DFT results

We ran HSE06 (partly with r2SCAN force constants) + T-matrix and Boltzmann transport on a Cr substitutional on C in 4H-silicon carbide (4H polytype, quasi-cubic C site, neutral charge state with 2 unpaired electrons, Cr relaxed off-site into an interstitial–vacancy-like pair, directionally averaged) (remark: the same calculation in r2SCAN missed its lab check; leaves out scattering by the defect's spin or reorientation; from a small supercell, whose images affect the defect strongly) and found that its threshold defect concentration (lowering the lattice thermal conductivity at 300 K by 10%) is 1.8e+18 cm⁻³ and its threshold defect concentration (lowering the lattice thermal conductivity at 300 K by 50%) is 3.4e+19 cm⁻³.